Computed values

We ran r2SCAN+rVV10 on Hg3TeS2 (No. 9) and found that its elongation of the equilibrium crystal habit is 1.08, its flatness of the equilibrium crystal shape is 1.07, its area fraction of the dominant facet family in the Wulff shape is 30 %, its area-averaged γ of the equilibrium crystal shape (ECS) is 0.308 J/m2, its energy of formation of a 5 nm nanocrystal is -0.100 eV per atom and its sphericity (Wulff construction) is 0.91.
When ordered GeSe0.875S0.125 (No. 2) is calculated with r2SCAN+rVV10, the density is 5.18 g/cm³, the formation energy with respect to competing phases is 30 meV per atom and the energy of cohesion is 3.62 eV per atom.
We ran r²SCAN on Ni3RhAl4 (No. 123) and found that its volume per atom is 12.1 A^3/atom.
We ran r2SCAN+rVV10 on Ag2InBS4 (No. 82) and found that its shear modulus is 12 GPa and its E-modulus is 35 GPa.
When GdThBi2 (R-3m) is calculated with r²SCAN, the bulk modulus is 65 GPa.
We ran r²SCAN on the (100) Pd13Ga5 surface (No. 12) and found that its work function Φ is 4.68 eV.
When Y2Se3 (No. 70) is calculated with r²SCAN, the volume per atom is 29.1 A^3/atom.
We ran HSE06 on Sr2ZnO3 (No. 36) and found that its enthalpy of formation is -2.28 eV per atom.